In-site-doped In2O3 (Ia-3) with [Tl]/([Tl] + [In]) = 3.12% (9.5×10²⁰ cm⁻³), periodic array of neutral dopants, site beside 6 O, at the undoped r2SCAN lattice, a competing form, moved to the site beside 6 O, site symmetry -3
functional: r2SCAN
remark: not checked against measurements
energy relative to the preferred form with site symmetry 2: 0.06 eV
mean bond distance between the thallium atom and its first neighbours: 2.262 angstrom
displacement of the Tl atom from its ideal lattice site: 0.00 angstrom